DFT results

Within r²SCAN-D4/SMD//B3LYP-D4, the aqueous reaction H15FSi10 (SMILES F[SiH]1[SiH]2[SiH2][SiH]3[SiH2][SiH]([SiH2]2)[SiH2][SiH]1[SiH2]3) + H2O → H17FOSi10 (SMILES O[SiH](F)[SiH]1[SiH2][SiH]2[SiH2][SiH2][SiH2][SiH]([SiH2]2)[SiH2]1) (non-ionized species at 1 mol·L⁻¹ in pure water, solvent not modeled explicitly) (remark: checked against only a few measurements) is found to have a ΔG_rxn at 25 °C of -54.9 kJ/mol.

Within r²SCAN-D4//ωB97X-D3(BJ), the gas-phase dissociative electron attachment e⁻ + MoOCl(NEt2) → MoO(NEt2)⁻ + Cl (remark: not checked against measurements; a ground state's spin is unsure) is found to have a 0 K thermochemical threshold energy of 3.88 eV.

Mo(N(CH3)2) adsorbed on Mo/Si-terminated tetragonal MoSi2(110) was studied in optB88-vdW//rev-vdW-DF2 (remark: the same calculation in rev-vdW-DF2 missed its lab check), where its reaction energy to form it from solid molybdenum and gaseous CH4, NH3 and H2 equals 2.21 eV.

Within LAK on r²SCAN geometries, an O atom (neighbours Zn at 1.94 Å (which has 4 O), In at 2.05 Å (3 O), In at 2.11 Å (5 O); 3.86 Å from the defect) at an O vacancy (charge +1; the missing O was bonded to 1 In and 3 Zn; nearest metals In at 2.0 Å, Zn at 2.4 Å, Zn at 2.5 Å, Zn at 2.7 Å and Zn at 3.7 Å) in amorphous In-Ga-Zn oxide (In:Ga:Zn = 5:1:6) (remark: not checked against measurements; a learned potential made the glass; this form is never the stable one in HSE06) is found to have an isotropic component of the ¹⁷O hyperfine tensor of -30.0 MHz, an oxygen-17 principal hyperfine parameter A of smallest magnitude of -20.9 MHz, an intermediate-magnitude principal value of the ¹⁷O hyperfine tensor of -21.2 MHz and a principal value of A(¹⁷O) with the largest magnitude of -47.9 MHz.

gaseous Te(NH2) (name: amidotellurium) was studied in ωB97M-V//ωB97X-D3(BJ) (remark: not checked against measurements), where its vertical ionization energy equals 8.22 eV, its vertical EA equals 1.19 eV, its AEA equals 1.54 eV and its vertical electron detachment energy of the anion equals 1.66 eV.

the gas-phase reaction HCOOH → H2O + CO was studied in optB88-vdW//PBE0-D3(BJ) (remark: the same calculation in ωB97M-V missed its lab check on main-group barriers), where its activation enthalpy at 298 K (one step) equals 252.3 kJ/mol.

monoclinic (P21/c) ZrO2 with Ce on 6.25% of the cation sites, with the dopants filling adjacent cation planes in turn, normal to the polar phase's b axis (stress-free, Zr30Ce2O64 cell) was studied in HSE06 on r²SCAN+rVV10 geometries (remark: not checked against measurements), where its computed band-gap energy (counting any defect levels) equals 4.1 eV.

The reaction O-H* + Ru(EtCp)2 → O-Ru(EtCp)* + EtCpH (Ru(EtCp)2 = bis(ethylcyclopentadienyl)ruthenium) at a full inhibitor layer of butylphosphonic acid (bound by BuPO3H2 + OH* → PC4H10O3* + H2O; 3.3 per nm²) on amorphous HfO2 film surface with an areal OH density of 6.7/nm² (lateral cell area: 1.19 nm²) was studied in rev-vdW-DF2//r²SCAN+rVV10 (remark: not checked against measurements; one patch of a glass that a learned potential made), where its apparent activation energy relative to the separated reactants equals 2.97 eV, its surface reaction barrier starting from the adsorbed state equals 3.68 eV, its inhibitor-induced shift in transition-state energy (inhibited minus uninhibited surface, each at its best site) equals 2.15 eV, its reaction energy with the products still adsorbed, referenced to the separated reactants equals 2.92 eV and its reaction energy from the separated reactants to the separated products equals 2.04 eV.

Within RPBE//rev-vdW-DF2, the reaction Me-amd* + O* → CH3NC(CH3)NCH2* + OH* on Ir(111) (Me-amd: N,N'-dimethylacetamidinate) (remark: not checked against measurements) is found to have a reaction energy with each species adsorbed separately of 0.09 eV.

Within PBEsol, sulfur hopping between interstitial positions in bixbyite In2O3 (path: the lowest for long-range travel, charge +2) (remark: not checked against measurements) is found to have a migration energy of 1.31 eV.

A pair made of a substitutional tin dopant and a substitutional gallium dopant (Sn_{Si}–Ga_{Si}) in diamond cubic Si in Fd-3m, #227 (charge 0, spin 1/2, about C3v symmetry, nucleus: Sn with 3 Si at 2.53 Å and 1 Ga at 2.66 Å, part of the defect and with the most spin) was studied in HSE06 (remark: probably depends on the cell's size), where its atomic spin population (Voronoi partitioning) equals 0.192 electrons, its s-orbital spin population in the atom's PAW sphere equals 0.007 electrons, its PAW-sphere p spin population of the atom equals 0.128 electrons and its atomic d spin population ρ_d (PAW sphere) equals 0.004 electrons.

Within rev-vdW-DF2, the reaction Ru(Me-amd)2(CO)2* + H* → Ru(Me-amd)(CO)2* + HMe-amd* on Ru(0001) (HMe-amd: N,N'-dimethylacetamidine, Me-amd: N,N'-dimethylacetamidinate) (remark: this method puts whole depositions too far uphill) is found to have a reaction energy with each species adsorbed separately of -1.40 eV.

Within LC-ωPBE-D3(BJ)/SMD//B3LYP-D4, aqueous W-O scission with OH⁻ as the etching species (WO2(OH)-OWO2OH cluster for WO3) (4 additional explicit water molecules, 1 M etchant, hydrolysis) (remark: this method missed its lab check; the metal has fewer neighbors than in many solids, so may react far more easily than its film; the metal may hold too few waters; ωB97M-V's barriers on metals are below measured ones; forms with a further bridge, which can be much lower, were left out) is found to have an effective activation Gibbs energy at 25 °C (maximum rise above the lowest preceding minimum, reactants included) of 51.8 kJ/mol and a log10 of the reaction rate per bond in 1/s from the Eyring equation at 25 °C with 1 M etchant of 3.7.

A carbon substitutional on oxygen (C_{O}) in monoclinic ZrO2 in P21/c, #14 (charge +2, spin 1, on the O site with 3 Zr at a mean 2.09 Å, about C1 symmetry, nucleus: O with 1 C at 1.32 Å and 2 Zr at 2.19 to 2.23 Å, 1.32 Å from the atom with the most spin) was studied in HSE06 (remark: this charge is never the stable one; the ground state is unsure), where its oxygen-17 hyperfine interaction tensor eigenvalue closest to zero equals 8.41 MHz, its intermediate-magnitude principal value of the ¹⁷O hyperfine tensor equals -14.6 MHz, its principal component of A(¹⁷O) with the largest absolute value equals -33.7 MHz and its core-polarization contribution to the ¹⁷O isotropic hyperfine coupling constant equals 17.1 MHz.

An In atom (bonded to 4 O and 1 H; to 5 O without the defect; 1.90 Å from the defect) at an O vacancy holding one H (charge +1; as H on metal; the missing O was bonded to 1 In and 2 Ga; nearest metals Zn at 2.0 Å, In at 2.3 Å, Ga at 2.7 Å, Ga at 3.1 Å and Ga at 3.4 Å) in amorphous In-Ga-Zn oxide (In:Ga:Zn = 1:4:1) was studied in HSE06 on r²SCAN geometries (remark: such values missed their lab check, which had only other elements; a learned potential made the glass; includes a lasting rearrangement of the glass), where its ¹¹⁵In quadrupolar coupling constant C_Q equals -101 MHz.

*CH3NH → *CH3N + *H on the Al/Rh-terminated RhAl(110) facet was studied in optB88-vdW//rev-vdW-DF2 (remark: the same calculation in rev-vdW-DF2 missed its lab check), where its forward activation barrier from the adsorbed reactant equals 0.88 eV.

Al(CH3)3(ads) → Al(CH3)2(ads) + CH3(ads) on Al3Sc(111) (Al/Sc termination, Al precoverage 16.4 nm⁻²) (simulation cell of 1.16 nm² in the surface plane) was studied in rev-vdW-DF2 (remark: this method missed its lab check on clean surfaces' barriers; the surface itself rearranges; only an estimate, as no saddle converged), where its transition-state energy referenced to the vapor-phase reactant equals -1.13 eV and its ΔE_TS relative to the clean surface (gas-phase reference for both) equals -0.27 eV.

ZrO2 in the tetragonal P42/nmc phase with 6.25% silicon substitution on the cation sublattice (in-plane lattice fixed to the polar phase's (001) plane at +1% biaxial strain, most stable orientation of this phase, one Zr30Si2O64 special quasirandom structure) was studied in r²SCAN+rVV10 (remark: this method missed its lab check; the tetragonal cell is distorted, and is tetragonal only on average), where its mean strain-clamped static permittivity, electronic plus ionic equals 37.1, its static permittivity normal to the film at fixed strain, with its fourfold axis in the film's plane equals 44.9, its lowest principal static dielectric constant at constant strain equals 19.7, its middle principal static relative permittivity at fixed strain equals 31.8 and its greatest principal value of the static relative permittivity tensor at zero strain change equals 59.9.

Within DD-PBE0, a N2_i molecule in a-In-Ga-Zn-O at an In:Ga:Zn atomic ratio of 1:3:2 (at a void-edge site hosting molecular N2 at q = 0, neither N coordinated to a metal, E_F = E_C, N2 gas reference) (remark: a learned potential made the glass; not checked against measurements; without dispersion; one site in one model) is found to have an E_f (q = 0) of 0.87 eV.

Cl substituting for Co at the coincidence interface of B20 CoSi(001) with two sheets of graphene (0.77 nm² per solute atom, 4:15 coincidence of surface unit cells, 15° in-plane rotation, strain in graphene of 0.8% and -3%) was studied in rev-vdW-DF2 (remark: not checked against measurements; an idealized interface, with no sites tried inside the graphene; the interface was relaxed in a higher electronic state; the solute relaxes over 1 Å off that site), where its min E_seg vs. substitutional solute in bulk CoSi (E_seg < 0: segregation favored) equals -5.63 eV.

Within r²SCAN+rVV10 with HSE06 band edges, tungsten at an interstitial site (W_{i}) in B3 AlSb (remark: a lower state may be missing; a charge may not be stable) is found to have a most positive stable charge state of 2 e and a lowest stable charge state q of -1 e.

BaTiO3 with the defect pyrochlore structure (stress-free, space group Cc) was studied in r²SCAN+rVV10 (remark: not checked against measurements; the defect-pyrochlore cell is probably only metastable; the defect-pyrochlore cell's phonons weren't tested), where its mean distance between barium and its coordinating neighbours equals 2.627 Å, its effective coordination number (ECoN) of Ba equals 6, its mean distance between titanium and its coordinating neighbours equals 1.975 Å and its effective coordination number (ECoN) of Ti equals 6.

the gas-phase dissociation YCl3(SMe2) → YCl2(SMe2) + Cl was studied in PBE0-D3(BJ)//ωB97X-D3(BJ) (remark: not checked against measurements), where its bond cleavage energy at 0 K equals 5.67 eV.

a peroxide defect formed by hole self-trapping (charge state +2) in amorphous In-Ga-Zn-O (In:Ga:Zn = 1:2:1) (within a few angstroms of a valence-band-edge oxygen atom, originally with one gallium neighbor at 1.88 Å and zinc neighbors at 1.95, 2.00 and 2.08 Å) was studied in r2SCAN (remark: a learned potential made the glass; not checked against measurements, and a related check on crystals missed; a single hole may be bound too weakly; one site in one model; includes a lasting rearrangement of the glass; a lower form of another sort isn't counted; the holes would rather be in the valence band), where its correlation energy U including structural relaxation equals -0.48 eV.